| Compound | Functional | W$_{sep}$ [J/m2] | Shortest distance across the interface [Å] | Work function of the film minus that of the substrate [eV] |
|---|---|---|---|---|
| tetragonal Hf$_{5}$Te$_{4}$ (100) on a tetragonal FePt (100) substrate | r2SCAN+rVV10 | 3.08 | 2.64 | -1.35 |
| hexagonal BaAg$_{5}$ (0001) on an orthorhombic BaAg$_{2}$ (011) substrate | r2SCAN+rVV10 | 1.35 | 2.69 | 1.92 |